DFT results

formula & space group & theory & remark & result \\
\hline
cubic K$_2$PaIrO$_6$ & #225 & DFT (r2SCAN) & - & formation energy -2.28 eV per atom \\
RbCoH4 & C2/m & DFT (r2SCAN) & - & electrons per atom (filled shells, Rb 4p) 6.0; band centre from the valence band top (filled shells, Rb 4p) -11.97 eV; electrons per atom (filled shells, Co 3d) 7.9; band centre from the valence band top (filled shells, Co 3d) -1.92 eV; electrons per atom (filled shells, H 1s) 1.3; band centre from the valence band top (filled shells, H 1s) -4.32 eV \\
tetragonal BaNiRhSb$_2$ & #119 & DFT (r2SCAN) & - & density 7.48 g/cm³ \\
hexagonal KCuTe & #187 & r2SCAN+rVV10 & - & distance to the next valence band 0.00 eV \\
tetragonal FrHgCl$_2$ & #107 & r2SCAN+rVV10 & - & electron density of states mass 0.54 m_e; effective density of conduction states at 300 K 1e+19 per cm³; distance to the next conduction band 3.85 eV; hole mass 0.39 m_e; hole density of states mass 1.2 m_e; effective density of valence states at 300 K 3.2e+19 per cm³ \\
Mg2Cu6P5 & I4/mmm & DFT (r2SCAN) & - & unscreened plasma energy of free electrons 3.69 eV; least unscreened plasma energy over polarisations 3.24 eV; lowest plasmon 18.39 eV; sunlight absorbed by an opaque piece 57 %; daylight through a 10 nm film 31 %; width of hyperbolic range 0.00 eV \\
triclinic C$_{14}$H$_{18}$Cl$_2$N$_2$O$_2$ & #2 & r2SCAN+rVV10 shifted to the HSE06 gap & - & refractive index at 589 nm (at 51° from b) 1.63; refractive index at 589 nm (at 30° from a) 1.79; refractive index at 589 nm (at 39° from b) 1.92 \\
monoclinic ordered Rb$_{1.5}$K$_{0.5}$ZnPb & #6 & r2SCAN shifted to the HSE06 gap + SOC & - & refractive index at long wavelengths 3.43; electronic permittivity 11.8; refractive index at 589 nm 3.53; birefringence at long wavelengths 0.817; birefringence at 589 nm 1.720; onset of direct absorption at 1 per μm 0.81 eV \\
BaTi2Nb2O6 & P4/mmm & r2SCAN+U & metallic, and in good metals electrons carry most of the heat & bulk over shear modulus 1.83; longitudinal sound speed 7.38 km/s; transverse sound speed 4.15 km/s; mean sound speed 4.62 km/s; Debye temperature 591 K; minimum lattice thermal conductivity 1.6 W/(m K) \\
ScHf2Ga2 & P4/mbm & DFT (r2SCAN) & - & states at the Fermi level per eV per atom of its element (Sc 3d) 1.17; states at the Fermi level per eV per atom of its element (Hf 5d) 0.90; states at the Fermi level per eV per atom of its element (Ga 4s) 0.007; states at the Fermi level per eV per atom of its element (Ga 4p) 0.14 \\
tetragonal La$_2$Y$_2$O & #123 & r2SCAN+rVV10 & metallic, and in good metals electrons carry most of the heat & electronic thermal conductivity by Wiedemann Franz at 300 K (PBEsol) 9.7 W/(m K); bulk over shear modulus 1.46; longitudinal sound speed 4.27 km/s; transverse sound speed 2.55 km/s; mean sound speed 2.82 km/s; Debye temperature 282 K; minimum lattice thermal conductivity 0.59 W/(m K) \\
La6RuRh2Ir & R3 & DFT (r2SCAN) & - & interband ε2 (0.5 eV) 39; interband ε2 (0.75 eV) 31; interband ε2 (1 eV) 27; interband ε2 (1.25 eV) 25; interband ε2 (1.5 eV) 24; interband ε2 (2 eV) 19 \\